tetragonal BaTiO3 (P4mm), Mg on Ba's site
functional: DD-RSH-CAM
remark: the perfect host is probably unstable at 0 K; this charge state isn't settled
nearest-neighbour Mg–O distance, charge state +4: 1.99 angstrom
Δr(Mg) from the lattice site, q = +4: 0.88 angstrom